{"formula": "Fe₅PtPdNi", "sg": "Amm2", "case": "+0.5% biaxial strain parallel to (001)", "xc": "PBEsol", "d_max from Pt to its first coordination shell [Å]": 2.617, "lattice strain Δd/d0 of the (001) planes [%]": -0.688}
{"formula": "Ru₃Pt₂Ag", "sg": "Cm", "case": "+0.5% biaxial strain parallel to (001)", "xc": "r²SCAN", "d_max from Pt to its first coordination shell [Å]": 2.849, "lattice strain Δd/d0 of the (001) planes [%]": -0.353}
{"formula": "Ca₂PtO₄", "sg": "Cmmm", "case": "at 12 GPa", "xc": "HSE06", "d_max from Pt to its first coordination shell [Å]": 2.031, "relative volume change [%]": -8.973}
{"formula": "PtPd3P", "sg": "C2/m", "case": "+1% biaxial strain in the (001) plane", "xc": "r²SCAN", "d_max from Pt to its first coordination shell [Å]": 2.400, "lattice strain Δd/d0 of the (001) planes [%]": -0.824}
{"formula": "Ca₄PtAg", "sg": "C2/c", "case": "+1.6% biaxial strain parallel to (001)", "xc": "r²SCAN", "d_max from Pt to its first coordination shell [Å]": 3.358, "lattice strain Δd/d0 of the (001) planes [%]": -0.998}
{"formula": "ZrPtSi", "sg": "Pnma", "case": "+1.2% uniaxial strain along [100]", "xc": "r²SCAN", "d_max from Pt to its first coordination shell [Å]": 2.596, "average strain perpendicular to the loading direction [%]": -0.334}
{"formula": "CrPt", "sg": "Pmma", "case": "-3% biaxial strain parallel to (001)", "xc": "r²SCAN", "d_max from Pt to its first coordination shell [Å]": 2.793, "lattice strain Δd/d0 of the (001) planes [%]": 2.063}
{"formula": "Ti₃Co₂PtSi₃", "sg": "Cm", "case": "+1% uniaxial strain parallel to [001]", "xc": "r²SCAN", "d_max from Pt to its first coordination shell [Å]": 3.007, "average strain perpendicular to the loading direction [%]": -0.246}
{"formula": "B19 TiPt", "sg": "Pmma", "case": "+1% biaxial strain in the (100) plane", "xc": "r²SCAN", "d_max from Pt to its first coordination shell [Å]": 2.932, "lattice strain Δd/d0 of the (100) planes [%]": -0.861}
{"formula": "ordered PtSe₁.₈Te₀.₂", "sg": "Cm", "case": "-3.6% uniaxial strain parallel to [001]", "xc": "r2SCAN+D3(BJ)", "d_max from Pt to its first coordination shell [Å]": 2.639, "average strain perpendicular to the loading direction [%]": 1.642}
{"formula": "Ir4Pt6Ni2CuAu3", "sg": "P1", "case": "at 3 GPa", "xc": "r²SCAN", "d_max from Pt to its first coordination shell [Å]": 2.948, "relative volume change [%]": -1.174}
{"formula": "MnFe₃PtNi", "sg": "Pmm2", "xc": "PBEsol", "remark": "doubtful", "d_max from Pt to its first coordination shell [Å]": 2.608}